| Formula | System | Method | Result |
|---|---|---|---|
| two-atom system of uncharged S and Ni in free space | lowest-energy electronic state found | scalar-relativistic r2SCAN | highest occupied molecular orbital (HOMO) energy at r = 0.5 Å -5.95 eV; highest occupied molecular orbital (HOMO) energy at r = 0.6 Å -6.39 eV; highest occupied molecular orbital (HOMO) energy at r = 0.7 Å -6.19 eV; highest occupied molecular orbital (HOMO) energy at r = 0.8 Å -5.85 eV; highest occupied molecular orbital (HOMO) energy at r = 0.9 Å -5.58 eV; highest occupied molecular orbital (HOMO) energy at r = 1 Å -5.29 eV |
| an isolated pair of neutral F and I atoms | lowest electronic state found | scalar-relativistic r2SCAN | highest occupied molecular orbital (HOMO) energy at r = 0.2 Å -2.58 eV; highest occupied molecular orbital (HOMO) energy at r = 0.25 Å -2.83 eV; highest occupied molecular orbital (HOMO) energy at r = 0.3 Å -3.44 eV; highest occupied molecular orbital (HOMO) energy at r = 0.35 Å -4.42 eV; highest occupied molecular orbital (HOMO) energy at r = 0.4 Å -4.69 eV; highest occupied molecular orbital (HOMO) energy at r = 0.45 Å -4.39 eV |
| Fe + Fe system (two neutral atoms in free space) | lowest-energy electronic state found | scalar-relativistic r2SCAN | highest occupied molecular orbital (HOMO) energy at r = 0.25 Å -5.05 eV; highest occupied molecular orbital (HOMO) energy at r = 0.3 Å -4.78 eV; highest occupied molecular orbital (HOMO) energy at r = 0.35 Å -2.58 eV; highest occupied molecular orbital (HOMO) energy at r = 0.4 Å -5.13 eV; highest occupied molecular orbital (HOMO) energy at r = 0.45 Å -5.59 eV; highest occupied molecular orbital (HOMO) energy at r = 0.5 Å -5.24 eV |
| an isolated pair of neutral O and Si atoms | lowest electronic state found | scalar-relativistic r2SCAN | highest occupied molecular orbital (HOMO) energy at r = 0.35 Å -5.48 eV; highest occupied molecular orbital (HOMO) energy at r = 0.4 Å -5.07 eV; highest occupied molecular orbital (HOMO) energy at r = 0.45 Å -4.75 eV; highest occupied molecular orbital (HOMO) energy at r = 0.5 Å -4.48 eV; highest occupied molecular orbital (HOMO) energy at r = 0.6 Å -4.05 eV; highest occupied molecular orbital (HOMO) energy at r = 0.7 Å -3.74 eV |
| an isolated pair of neutral Cu and Ag atoms | lowest electronic state found | scalar-relativistic r2SCAN | highest occupied molecular orbital (HOMO) energy at r = 1.3 Å -4.00 eV; highest occupied molecular orbital (HOMO) energy at r = 1.4 Å -4.02 eV; highest occupied molecular orbital (HOMO) energy at r = 1.5 Å -4.15 eV; highest occupied molecular orbital (HOMO) energy at r = 1.6 Å -4.33 eV; highest occupied molecular orbital (HOMO) energy at r = 1.8 Å -4.68 eV; highest occupied molecular orbital (HOMO) energy at r = 2 Å -4.89 eV |
| two-atom system of uncharged Co and Xe in free space | lowest-energy electronic state found | scalar-relativistic r2SCAN | highest occupied molecular orbital (HOMO) energy at r = 0.3 Å -2.69 eV; highest occupied molecular orbital (HOMO) energy at r = 0.35 Å -2.27 eV; highest occupied molecular orbital (HOMO) energy at r = 0.4 Å -6.77 eV; highest occupied molecular orbital (HOMO) energy at r = 0.45 Å -2.71 eV; highest occupied molecular orbital (HOMO) energy at r = 0.5 Å -2.12 eV; highest occupied molecular orbital (HOMO) energy at r = 0.6 Å -2.39 eV |
| two-atom system of uncharged Li and Hf in free space | lowest-energy electronic state found | scalar-relativistic r2SCAN | highest occupied molecular orbital (HOMO) energy at r = 0.9 Å -3.97 eV; highest occupied molecular orbital (HOMO) energy at r = 1 Å -3.93 eV; highest occupied molecular orbital (HOMO) energy at r = 1.1 Å -3.89 eV; highest occupied molecular orbital (HOMO) energy at r = 1.2 Å -3.84 eV; highest occupied molecular orbital (HOMO) energy at r = 1.3 Å -3.79 eV; highest occupied molecular orbital (HOMO) energy at r = 1.4 Å -3.71 eV |
| two-atom system of uncharged H and Mg in free space | lowest-energy electronic state found | scalar-relativistic r2SCAN | highest occupied molecular orbital (HOMO) energy at r = 0.25 Å -3.57 eV; highest occupied molecular orbital (HOMO) energy at r = 0.3 Å -3.52 eV; highest occupied molecular orbital (HOMO) energy at r = 0.35 Å -3.49 eV; highest occupied molecular orbital (HOMO) energy at r = 0.4 Å -3.47 eV; highest occupied molecular orbital (HOMO) energy at r = 0.45 Å -3.46 eV; highest occupied molecular orbital (HOMO) energy at r = 0.5 Å -3.46 eV |
| an isolated pair of neutral Cu and As atoms | lowest electronic state found | scalar-relativistic r2SCAN | highest occupied molecular orbital (HOMO) energy at r = 0.25 Å -7.35 eV; highest occupied molecular orbital (HOMO) energy at r = 0.3 Å -6.98 eV; highest occupied molecular orbital (HOMO) energy at r = 0.35 Å -4.36 eV; highest occupied molecular orbital (HOMO) energy at r = 0.4 Å -4.09 eV; highest occupied molecular orbital (HOMO) energy at r = 0.45 Å -3.47 eV; highest occupied molecular orbital (HOMO) energy at r = 0.5 Å -2.99 eV |
| an isolated pair of neutral S and Cl atoms | lowest electronic state found | scalar-relativistic r2SCAN | highest occupied molecular orbital (HOMO) energy at r = 1 Å -2.98 eV; highest occupied molecular orbital (HOMO) energy at r = 1.1 Å -3.22 eV; highest occupied molecular orbital (HOMO) energy at r = 1.2 Å -3.52 eV; highest occupied molecular orbital (HOMO) energy at r = 1.3 Å -3.87 eV; highest occupied molecular orbital (HOMO) energy at r = 1.4 Å -4.22 eV; highest occupied molecular orbital (HOMO) energy at r = 1.5 Å -4.58 eV |
| two-atom system of uncharged Sc and Mo in free space | lowest-energy electronic state found | scalar-relativistic r2SCAN | highest occupied molecular orbital (HOMO) energy at r = 0.25 Å -5.71 eV; highest occupied molecular orbital (HOMO) energy at r = 0.3 Å -5.98 eV; highest occupied molecular orbital (HOMO) energy at r = 0.35 Å -5.12 eV; highest occupied molecular orbital (HOMO) energy at r = 0.4 Å -4.15 eV; highest occupied molecular orbital (HOMO) energy at r = 0.45 Å -5.13 eV; highest occupied molecular orbital (HOMO) energy at r = 0.5 Å -4.15 eV |
| two-atom system of uncharged Zn and Hg in free space | lowest-energy electronic state found | scalar-relativistic r2SCAN | highest occupied molecular orbital (HOMO) energy at r = 1.4 Å -4.14 eV; highest occupied molecular orbital (HOMO) energy at r = 1.5 Å -4.26 eV; highest occupied molecular orbital (HOMO) energy at r = 1.6 Å -4.38 eV; highest occupied molecular orbital (HOMO) energy at r = 1.8 Å -4.59 eV; highest occupied molecular orbital (HOMO) energy at r = 2 Å -4.79 eV; highest occupied molecular orbital (HOMO) energy at r = 2.2 Å -4.98 eV |